DFT results

With HSE06 on r2SCAN geometries, we obtain for a Zn atom (bonded to 4 O; 3.24 Å from the defect) at interstitial H (charge +1; as a hydroxyl; nearest metals Zn at 2.5 Å, In at 2.6 Å, Zn at 2.6 Å, Ga at 2.7 Å and Zn at 2.9 Å) in underdense amorphous InGaZnO4 of density 5.53 g/cm³ (remark: such values missed their lab check; a learned potential made the glass; the structure isn't a minimum in HSE06; includes a lasting rearrangement of the glass) a ⁶⁷Zn quadrupolar coupling constant C_Q of 20.8 MHz. Calculations on a Zn atom (with a share of the trapped electrons; neighbours O at 1.96, 2.02 and 2.13 Å; nearest metal Zn at 2.54 Å; 1.44 Å from the defect) at an O vacancy (charge 0; the missing O was bonded to 1 In and 3 Zn; nearest metals Zn at 1.4 Å, Zn at 1.8 Å, In at 2.0 Å, Zn at 2.5 Å and Zn at 3.1 Å) in amorphous oxide of In and Zn in the atomic ratio 1:3 with LAK on r2SCAN geometries (remark: such values missed their lab check; a learned potential made the glass; the structure isn't a minimum in HSE06) yield a ⁶⁷Zn quadrupolar coupling constant C_Q of 14.8 MHz and an EFG asymmetry parameter η of 0.87. With LAK on r2SCAN geometries, we obtain for a Zn atom (bonded to 4 O; 2.91 Å from the defect) at an O vacancy holding one H (charge -1; as H on metal; the missing O was bonded to 1 Ga and 2 Zn; nearest metals Zn at 1.6 Å, Zn at 1.9 Å, Ga at 2.0 Å, Zn at 2.9 Å and Ga at 3.3 Å) in non-crystalline In–Ga–Zn oxide with [In]:[Ga]:[Zn] = 1:1:2 (remark: such values missed their lab check; a learned potential made the glass; it may ionize in a larger cell; metals trap two of the electrons, and in HSE06 such forms are almost never as stable as charge +1) a ⁶⁷Zn quadrupolar coupling constant C_Q of -26.6 MHz. With LAK on r2SCAN geometries, we obtain for a Zn atom (bonded to 5 O; to 4 O without the defect; 2.67 Å from the defect) at interstitial H (charge -1; as a hydroxyl; nearest metals Ga at 2.4 Å, Zn at 2.7 Å, Ga at 2.9 Å, In at 3.1 Å and In at 3.2 Å) in amorphous In-Ga-Zn oxide (In:Ga:Zn = 1:3:2) (remark: such values missed their lab check; a learned potential made the glass; metals trap two of the electrons, and in HSE06 such forms are almost never as stable as charge +1; includes a lasting rearrangement of the glass) a ⁶⁷Zn quadrupolar coupling constant C_Q of 20.0 MHz. With LAK on r2SCAN geometries, we obtain for a Zn atom (bonded to 4 O; 3.33 Å from the defect) at an O vacancy (charge 0; the missing O was bonded to 1 In, 1 Ga and 1 Zn; nearest metals In at 1.1 Å, Zn at 1.8 Å, Ga at 2.9 Å, Zn at 3.1 Å and Zn at 3.3 Å) in non-crystalline In–Ga–Zn oxide with [In]:[Ga]:[Zn] = 1:1:4 (remark: such values missed their lab check; a learned potential made the glass) a ⁶⁷Zn quadrupolar coupling constant C_Q of -14.4 MHz. Calculations on a Zn atom (bonded to 4 O and 1 H; to 4 O without the defect; 1.86 Å from the defect) at interstitial H (charge -1; as H on metal; nearest metals In at 1.8 Å, Zn at 1.9 Å, Zn at 1.9 Å, Zn at 2.3 Å and Ga at 3.2 Å) in non-crystalline In–Ga–Zn oxide with [In]:[Ga]:[Zn] = 2:1:1 with DFT (r2SCAN) (remark: such values missed their lab check; a learned potential made the glass; usually not the lowest form at this charge) yield a ⁶⁷Zn quadrupolar coupling constant C_Q of -13.8 MHz and an EFG asymmetry parameter η of 0.74. With HSE06 on r2SCAN geometries, we obtain for a Zn atom (bonded to 4 O; 2.98 Å from the defect) at interstitial H (charge -1; as H on metal; nearest metals Ga at 1.7 Å, Ga at 1.8 Å, In at 2.7 Å, Zn at 3.0 Å and Ga at 3.3 Å) in non-crystalline In–Ga–Zn oxide with [In]:[Ga]:[Zn] = 2:1:2 (remark: such values missed their lab check; a learned potential made the glass; usually not the lowest form at this charge) a ⁶⁷Zn quadrupolar coupling constant C_Q of -31.5 MHz. With DFT (r2SCAN), we obtain for a Zn atom (bonded to 4 O; 3.70 Å from the defect) at an O vacancy holding one H (charge -1; as H on metal; the missing O was bonded to 1 In and 3 Zn; nearest metals Zn at 1.6 Å, Zn at 1.8 Å, In at 2.0 Å, Zn at 2.2 Å and Zn at 3.1 Å) in non-crystalline In–Ga–Zn oxide with [In]:[Ga]:[Zn] = 5:1:6 (remark: such values missed their lab check; a learned potential made the glass; it may ionize in a larger cell; metals trap two of the electrons, and in HSE06 such forms are almost never as stable as charge +1; the sign means little, as η is near 1) a ⁶⁷Zn quadrupolar coupling constant C_Q of -18.4 MHz and an EFG asymmetry parameter η of 0.92.